Computed values

crystal & space group & case & method & remark & result \\
\hline
IrMoO5 & Amm2 & ε_biax = +3% in the (001) plane & GGA-PBE & doubtful & total energy per atom referenced to zero strain 35.47 meV/atom \\
wurtzite AlN & P63mc & -0.75% biaxial strain in the (0001) plane & PET-OMAD-S+D3(BJ) (machine-learned potential) & - & total energy per atom referenced to zero strain 1.733 meV/atom; average in-plane stress (σ_xx + σ_yy)/2 (tensile > 0) -3.663 GPa \\
LiBaF3 & Pm-3m & [110], [001] shear strain component = +4.5% & optB88-vdW & - & total energy per atom referenced to zero strain 4.361 meV/atom; τ 2.309 GPa \\
LaTi3Si4 & Pm & -2.4% biaxial strain in the (010) plane & MACE-MPA-0 (machine-learned potential) & - & total energy per atom referenced to zero strain 12.90 meV/atom; average in-plane stress (σ_xx + σ_yy)/2 (tensile > 0) -5.034 GPa \\
Pb3Ti2SnO9 & P4mm & ε_biax = -1.5% in the (001) plane & r²SCAN & doubtful: it includes the strain energy of another functional's geometry & total energy per atom referenced to zero strain 1.814 meV/atom \\
PbSi2C3 & Imm2 & uniaxially strained by +1.6% along [010] & PBEsol+D3(BJ) & - & total energy per atom referenced to zero strain 3.332 meV/atom; uniaxial stress (tension positive) 5.395 GPa \\
In2NAs & P3m1 & ε_biax = -1% in the (0001) plane & MACE-MPA-0 (machine-learned potential) & - & total energy per atom referenced to zero strain 1.671 meV/atom; average in-plane stress (σ_xx + σ_yy)/2 (tensile > 0) -1.231 GPa \\
YNi5 & P6/mmm & ε_biax = +3% in the (0001) plane & MACE-MPA-0 (machine-learned potential) & - & total energy per atom referenced to zero strain 19.80 meV/atom; average in-plane stress (σ_xx + σ_yy)/2 (tensile > 0) 7.194 GPa \\
La4MnFe3Si4 & P-4m2 & ε_biax = +3% in the (110) plane & MACE-MPA-0 (machine-learned potential) & - & total energy per atom referenced to zero strain 11.56 meV/atom; average in-plane stress (σ_xx + σ_yy)/2 (tensile > 0) 2.863 GPa \\
W2TiRuO8 & Pm & +1.5% biaxial strain in the (001) plane & PET-OMAD-S (machine-learned potential) & - & total energy per atom referenced to zero strain 3.823 meV/atom; average in-plane stress (σ_xx + σ_yy)/2 (tensile > 0) 3.561 GPa \\
Ga2Al2SbAs3 & Cm & ε_biax = +2.25% in the (010) plane & GFN1-xTB (tight binding) & - & total energy per atom referenced to zero strain 8.408 meV/atom; average in-plane stress (σ_xx + σ_yy)/2 (tensile > 0) 2.473 GPa \\
HfSn3O8 & Pmmm & ε_biax = +1.5% in the (010) plane & GGA-PBE & - & total energy per atom referenced to zero strain 8.226 meV/atom; average in-plane stress (σ_xx + σ_yy)/2 (tensile > 0) 6.552 GPa \\
Hg4SeTe2S & Aem2 & -2.25% biaxial (001) strain at constant perpendicular cell length & SevenNet-0 (machine-learned potential) & - & total energy per atom referenced to zero strain 8.019 meV/atom; average in-plane stress (σ_xx + σ_yy)/2 (tensile > 0) -1.848 GPa \\
PtNi4 & R-3m & -2% biaxial strain in the (0001) plane & PET-OMat-S (machine-learned potential) & - & total energy per atom referenced to zero strain 14.09 meV/atom; average in-plane stress (σ_xx + σ_yy)/2 (tensile > 0) -9.843 GPa \\
In3AlP2As2 & Pmm2 & +3% biaxial strain in the (001) plane & PET-OMat-S (machine-learned potential) & - & total energy per atom referenced to zero strain 11.67 meV/atom; average in-plane stress (σ_xx + σ_yy)/2 (tensile > 0) 2.300 GPa \\
Si2GeO6 & C2 & +3.6% biaxial (001) strain at constant perpendicular cell length & GGA-PBEsol & - & total energy per atom referenced to zero strain 7.330 meV/atom; average in-plane stress (σ_xx + σ_yy)/2 (tensile > 0) 2.601 GPa \\
Ti5CN4 & C2/m & +2.25% shear strain between [001] and [010] & GFN1-xTB (tight binding) & - & total energy per atom referenced to zero strain 1.576 meV/atom; τ 2.394 GPa \\
alpha-LiFeO2-type LiInO2 & - & +2.4% biaxial (001) strain at constant perpendicular cell length & RPBE & - & total energy per atom referenced to zero strain 10.71 meV/atom; average in-plane stress (σ_xx + σ_yy)/2 (tensile > 0) 5.503 GPa \\
ZnHgSTe & Pmm2 & [100], [001] shear strain component = +1.5% & PET-OMat-S+D3(BJ) (machine-learned potential) & - & total energy per atom referenced to zero strain 0.500 meV/atom; τ 0.376 GPa \\
Ga2SeS & P3m1 & +3% uniaxial strain along [1-100], other dimensions held & SevenNet-l3i5+D3(BJ) (machine-learned potential) & - & total energy per atom referenced to zero strain 5.538 meV/atom; uniaxial stress (tension positive) 2.505 GPa \\
Ni2In3 & P-3m1 & ε_biax = +0.5% in the (11-20) plane & LDA & doubtful & total energy per atom referenced to zero strain 0.455 meV/atom \\
NaH & Fm-3m & ε_biax = -0.5% in the (001) plane & LDA & - & total energy per atom referenced to zero strain 0.153 meV/atom; average in-plane stress (σ_xx + σ_yy)/2 (tensile > 0) -0.389 GPa \\
Ga7N2P5 & R3m & +1.5% biaxial strain in the (0001) plane, other dimensions held & PET-OMat-S (machine-learned potential) & - & total energy per atom referenced to zero strain 4.975 meV/atom; average in-plane stress (σ_xx + σ_yy)/2 (tensile > 0) 2.840 GPa \\
Pt4Pd2Si3 & Amm2 & +3.38% shear strain between [010] and [100] & PET-MAD-S 1.6 (machine-learned potential) & - & total energy per atom referenced to zero strain 2.971 meV/atom; τ 1.939 GPa \\
CaGaN & P4/nmm & ε_biax = +0.8% in the (001) plane & PET-OMAD-S (machine-learned potential) & - & total energy per atom referenced to zero strain 1.020 meV/atom; average in-plane stress (σ_xx + σ_yy)/2 (tensile > 0) 1.297 GPa \\
2H-SnS2 & P-3m1 & uniaxially strained by +1% along [1-100] & PBE+D3(BJ) & - & total energy per atom referenced to zero strain 0.759 meV/atom; uniaxial stress (tension positive) 1.119 GPa \\
Ga4SeS3 & P3m1 & -2.4% biaxial (0001) strain at constant perpendicular cell length & LDA & - & total energy per atom referenced to zero strain 12.98 meV/atom; average in-plane stress (σ_xx + σ_yy)/2 (tensile > 0) -3.966 GPa \\
In2PAs & P-4m2 & ε_biax = -1% in the (110) plane & GGA-PBE & - & total energy per atom referenced to zero strain 1.249 meV/atom; average in-plane stress (σ_xx + σ_yy)/2 (tensile > 0) -0.752 GPa \\
CsAuBr2Cl & Cm & +1% biaxial strain in the (100) plane & PET-OMat-S+D3(BJ) (machine-learned potential) & - & total energy per atom referenced to zero strain 0.498 meV/atom; average in-plane stress (σ_xx + σ_yy)/2 (tensile > 0) 0.250 GPa \\
Cs2InBiCl6 & P4/mmm & +4.5% shear strain between [110] and [001] & PET-OMAD-S (machine-learned potential) & - & total energy per atom referenced to zero strain -0.190 meV/atom; τ 0.055 GPa \\
Sn3GeSi2N8 & Pm & ε_biax = +1.5% in the (100) plane & GGA-PBEsol & - & total energy per atom referenced to zero strain 4.879 meV/atom; average in-plane stress (σ_xx + σ_yy)/2 (tensile > 0) 3.957 GPa \\
Sn3MgO4 & Amm2 & +1.6% biaxial strain in the (001) plane, other dimensions held & PBE+D3(BJ) & - & total energy per atom referenced to zero strain 3.986 meV/atom; average in-plane stress (σ_xx + σ_yy)/2 (tensile > 0) 2.498 GPa \\